Q: What does r²SCAN give for C on O's site next to Si on Hf's site in monoclinic HfO2 (P21/c) (on the O site with 4 Hf neighbours at a mean 2.20 Å, net spin 1 μB at charge -1 and 0 μB at charge -2) (remark: one charge is never the lowest (negative U); this method missed its lab check)?
A: The trap level Et − Ev (1-/2-) is 2.65 eV and the trap depth Ec − Et (1-/2-) is 1.94 eV.